At the r2SCAN level, cubic niobium (Nb) in Im-3m (in shear on (110) along [1-11], other stresses relaxed) (remark: not checked against measurements; the structure may change to another form before the highest stress) shows an engineering shear strain at peak shear stress of 21 %.
According to r2SCAN, C in Fd-3m (in shear on (001) along [100], other stresses relaxed) (remark: not checked against measurements; in r2SCAN an instability sets in before the peak) has an engineering shear strain at peak shear stress of 35 %.
At the r2SCAN level, NiSi in Pnma (MnP-type structure, axes b < a < c, in shear on (100) along [010], other stresses relaxed) (remark: not checked against measurements; not well converged with the k-mesh, so an early peak may not be real) shows an engineering shear strain at peak shear stress of 10.9 %.
According to PBEsol, cubic silicon carbide (SiC) in F-43m (in shear on (111) along [-1-12], other stresses relaxed) (remark: not checked against measurements) has an engineering shear strain at peak shear stress of 29.8 %.
According to r2SCAN, cubic gold (Au) in Fm-3m (in shear on (110) along [001], other stresses relaxed) (remark: not checked against measurements; in r2SCAN an instability sets in before the peak) has an engineering shear strain at peak shear stress of 14 %.
At the r2SCAN level, cubic gallium arsenide (GaAs) in F-43m (in shear on (111) along [11-2], other stresses relaxed) (remark: not checked against measurements) shows an engineering shear strain at peak shear stress of 35 %.
At the r2SCAN level, cubic boron nitride (BN) in F-43m (in shear on (111) along [11-2], other stresses relaxed) (remark: not checked against measurements) shows an engineering shear strain at peak shear stress of 31.5 %.
According to RPBE, hexagonal titanium (Ti) in P63/mmc (in shear on (0001) along [1-100], other stresses relaxed) (remark: not checked against measurements; in r2SCAN the structure is unstable, or nearly so, even before it's strained; sensitive to the electronic smearing; earlier instabilities weren't tested) has an engineering shear strain at peak shear stress of 17.5 %.
According to r2SCAN, cubic silicon (Si) in Fd-3m (in shear on (111) along [-1-12], other stresses relaxed) (remark: not checked against measurements; in r2SCAN an instability sets in before the peak) has an engineering shear strain at peak shear stress of 24.5 %.
At the RPBE level, cubic aluminum (Al) in Fm-3m (in shear on (110) along [1-10], other stresses relaxed) (remark: not checked against measurements; in r2SCAN an instability sets in before the peak) shows an engineering shear strain at peak shear stress of 21 %.
According to r2SCAN, hexagonal zirconium diboride (ZrB2) in P6/mmm (AlB2-type structure, in shear on (10-11) along [-12-10], other stresses relaxed) (remark: not checked against measurements) has an engineering shear strain at peak shear stress of 28 %.
According to RPBE, WSi2 in I4/mmm (C11b structure, in shear on (013) along [100], other stresses relaxed) (remark: not checked against measurements) has an engineering shear strain at peak shear stress of 18.8 %.